Task: estimate the LDA result for BaSr₂Sn₃O₉ (P3̄m1).
Answer: formation energy -2.61 eV per atom

Task: estimate the PBEsol result for Hf₃ZrPt₄Ge₄ (P4̄3m).
Answer: formation energy -0.99 eV per atom